crystal & symmetry & system & method & remark & e²qQ/h for ⁶⁹Ga [MHz] & spin density integrated over the atom's Voronoi cell [electrons] \\
\hline
β-Ga2O3 & C2/m & vacancy of O next to a vacancy of O, charge +1, spin 1/2, on the O site with 3 Ga at a mean 1.91 Å and the O site with 3 Ga at a mean 1.87 Å, about C1 symmetry, nucleus: Ga with 5 O at 1.91 to 2.04 Å, 3.34 Å from the atom with the most spin & PBEsol on HSE06 geometries & this charge is never the stable one & 28.8 & 0.095 \\